Simulation summary

PBE+D3(BJ) gives a 2D form of SnPtS2SeTe (Pm) (N = 2 layers) (remark: doubtful) a work function of 4.31 eV. PBE predicts that hcp Fe(0001) (t_film = 9.5 Å) (remark: doubtful) has a work function of 5.13 eV. As measured, Fe (phase not stated) has a work function of 4.68 eV (one particular crystal face). PW91 gives the (10-10) surface of C14 Laves phase KAu2 (P63/mmc) (10.0 Å film) (remark: doubtful) a work function of 2.63 eV. PBEsol gives RuB2(100) (Pmmn) (t_film = 7.1 Å) a work function of 4.98 eV. PBEsol gives AuAg2(10-11) (P-3m1) (t_film = 12.0 Å) a work function of 4.76 eV. PBE predicts that a (10-10) slab of TaN (around 8 angstroms thick, outermost tantalum swapped out for vanadium) has a work function of 3.21 eV. PBEsol predicts that a (110) slab of CoAl (around 10 angstroms thick, outermost aluminum swapped out for hafnium) has a work function of 4.17 eV. PBEsol gives CoNiGeSi(010) (P21/m) (t_film = 9.7 Å) a work function of 4.67 eV. revPBE+D3(BJ) predicts that SrBi3(111) (Pm-3m) (t_film = 5.8 Å) has a work function of 3.36 eV. LDA predicts that the (10-10) surface of NiAs-type CrSb (P63/mmc) (10.4 Å film) has a work function of 5.04 eV. PBE+D3(BJ) gives a sheet of CeLaTe6 (Amm2) (2 layers) a work function of 4.80 eV. PBEsol predicts that a (010) slab of PtNiSi2 (roughly 12 angstroms thick, using the ordered phase's crystallographic axes) has a work function of 4.77 eV.